PdTeSe (#156) | r2SCAN+rVV10 | Pd-4d N(E_F) per eV per Pd atom 0.30 | Te-5s N(E_F) per eV per Te atom 0.030 | Te-5p N(E_F) per eV per Te atom 0.52 | Se-4p N(E_F) per eV per Se atom 0.37